{"compound": "InGaZnO4 (amorphous)", "system": "O atom (bonded to 2 In and 2 Ga; 3.16 Å from the defect) at an O vacancy holding one H (charge -1; as H on metal; the missing O was bonded to 1 In, 1 Ga and 2 Zn; nearest metals Ga at 1.7 Å, Zn at 2.0 Å, Zn at 2.4 Å, In at 3.1 Å and Ga at 3.2 Å)", "method": "HSE06 on r²SCAN geometries", "remark": "such values missed their lab check; a learned potential made the glass; it may ionize in a larger cell; metals trap two of the electrons, and in HSE06 such forms are almost never as stable as charge +1", "quadrupole coupling C_Q of ¹⁷O [MHz]": 2.94}